According to r2SCAN, M-YTaO4 has a K0 of 163 GPa.